Simulation summary

Calculations on ScInZnSe3 (space group Cmcm) with rev-vdW-DF2 yield a heat of formation of -1.01 eV atom⁻¹.

With HSE06 hybrid DFT, we obtain for Sr4Ir2Pt2C3N (space group Fmmm) a heat of formation of -0.32 eV atom⁻¹.

Calculations on MgCd3S2Se2 (space group R-3m) with MACE-MPA-0 (machine-learned potential) yield a heat of formation of -0.70 eV atom⁻¹.

Calculations on RaGa2Br6 (space group R3) with LAK (remark: doubtful: it includes the strain energy of another functional's geometry) yield a heat of formation of -1.56 eV atom⁻¹.